Calculated properties

* SiB₃(100) with a Ta₃B₂(100) overlayer: r2SCAN+rVV10 (remark: this method failed a lab check: work of separation) work of separation 5.33 J/m²
* P63/mmc Mg(10-11) on Fm-3m CaO(100): r2SCAN+rVV10 (remark: this method failed a lab check: work of separation) work of separation 0.575 J/m²
* tetragonal BaTiO₃(100) with a FeP₂(101) overlayer: r2SCAN+rVV10 work of separation 1.87 J/m², shortest distance across 1.68 Å, interface dipole 0.314 eV
* Ba₃MgNb₂O₉(01-11) with a TiN(100) overlayer: r2SCAN+rVV10 (remark: this method failed a lab check: work of separation) work of separation 2.92 J/m²
* Al(110) with a Hf₂Te(001) overlayer, lattice match 3: r2SCAN+rVV10 work of separation 1.17 J/m², shortest distance across 2.78 Å, contact potential -0.760 eV
* HfSiO₄(100)–Ag(001) interface: r2SCAN+rVV10 (remark: this method failed a lab check: a work of adhesion's change between two substrates) work of separation 0.720 J/m², work of adhesion (at most twice the metal's surface energy) 0.721 J/m², contact angle 116 degrees
* Ir(111) with a ThIr₅(0001) overlayer: r2SCAN+rVV10 work of separation 5.52 J/m², shortest distance across 2.62 Å, contact potential -0.296 eV
* Mg(10-10) with a Nb₃Au(100) overlayer: r2SCAN+rVV10 work of separation 2.72 J/m², shortest distance across 2.53 Å, contact potential 0.945 eV
* P4/mbm V3B2(100) on Cmcm Sr3Sn2O7(100): r2SCAN+rVV10 (remark: this method failed a lab check: work of separation) work of separation 2.25 J/m²
* LiGaO₂(010)–Rh(001) interface: r2SCAN+rVV10 (remark: this method failed a lab check: a work of adhesion's change between two substrates) work of separation 1.91 J/m², work of adhesion (at most twice the metal's surface energy) 1.91 J/m², contact angle 112 degrees
* R-3m RbLuS2(10-14) on Pnma CsPbBr3(010): r2SCAN+rVV10 work of separation 0.576 J/m², shortest distance across 2.74 Å, interface dipole -0.907 eV
* rhombohedral LaAlO₃(10-14) with a Ta(110) overlayer: r2SCAN+rVV10 (remark: this method failed a lab check: work of separation) work of separation 2.24 J/m²